crystal & space group & case & method & result \\
\hline
tetragonal B1 Ba1 Ga2 Ir2 & P4/mmm, tetragonal & iridium-193 Mössbauer spectra & r2SCAN & Ir Mössbauer shift δ (w.r.t. Ir metal) -0.34 mm/s \\
orthorhombic Ba7 In2 N2 Sb1 & Cmmm, orthorhombic & - & r2SCAN+rVV10 & first-neighbor distance r(Ba–N) 2.56 angstrom; shortest In–In bond length 3.40 angstrom; first-neighbor distance r(Ba–Sb) 3.78 angstrom \\
orthorhombic Ir1 Lu3 & Pnma, orthorhombic & - & r2SCAN & computed SOC-corrected band gap 0.00 eV \\
triclinic Ag2 F8 Ir1 Pd1 & P-1, triclinic & - & r2SCAN & ratio of bulk to shear moduli (K/G) 4.22; speed of sound (longitudinal) 2.70 km/s; shear sound velocity 1.15 km/s; Debye sound velocity vD 1.30 km/s; TD 158 K; minimum lattice thermal conductivity κ_min 0.46 W/m-K \\
triclinic F15 Y1 Zr3 & P-1, triclinic & - & r2SCAN & average Bader volume of Y 11.5 Å3; average Bader volume of Zr 9.5 Å3; average Bader volume of F 14.0 Å3 \\
monoclinic B2 Ni5 & C2/c, monoclinic & - & r2SCAN & colour parameter L* 79; redness (a*) 2; CIE 1976 b* coordinate 10; CIELAB chroma C* 10 \\
Mg5NbIr6 & Immm & - & r2SCAN & V/N 14.9 Å^3/atom \\
rhombohedral Np1 O12 Y6 & R-3, rhombohedral & - & r2SCAN & formation enthalpy -3.78 eV atom⁻¹ \\